| formula | space group | case | theory | remark | result |
|---|---|---|---|---|---|
| tetragonal Sc₂CuSi₂ | P4/mbm, No. 127 | - | hybrid DFT (HSE06) | - | mean atomic volume 17 Å3/atom |
| monoclinic SrCa₃Mg₂Se₆ | C2, No. 5 | - | DFT (PBEsol) | doubtful: the cell and its end members may not have kept one structure | energy relative to the composition-weighted average of Ca₂MgSe₃ and Sr₂MgSe₃ in their Immm forms 4.556 meV per atom |
| orthorhombic CaPd₂As₃P | Imm2, No. 44 | - | DFT (r2SCAN) | - | mean atomic volume 22 Å3/atom |
| cubic perovskite calcium ferrate(IV) | Pm3̄m, No. 221 | - | rSCAN | - | calculated bandgap energy 0.0 eV |
| SnGeSi6 | R3m | - | DFT (r2SCAN) | - | unit-cell edge length a 7.935 Å; lattice parameter c 9.698 Å; volumetric mass density 3.390 g/cm^3; average nearest-neighbor distance ⟨dNN⟩ 2.407 Å |
| rhombohedral SrThBr₆ | R3̄, No. 148 | ε_biax = +1% in the (0001) plane | DFT (PBEsol) | - | calculated minimum direct band gap 4.055 eV |
| rhombohedral AuBiS₂ | R3̄m, No. 166 | ε_biax = +1.5% in the (0001) plane | DFT (PBEsol) | without LO-TO splitting | ω_max(Γ) 392 cm-1 |
| Sr2IrH5 | I4mm | +3.6% uniaxial strain along [001], other dimensions held | GW (G0W0@HSE06) | - | calculated bandgap energy 2.0 eV |